Be<sub>3</sub>HgS<sub>3</sub>Se in No. 160, uniaxial strain ∥ [11-20]: -2% / vdW-DF2 / energy relative to the unstrained cell 2.210 meV/atom / uniaxial stress, positive in tension -1.857 GPa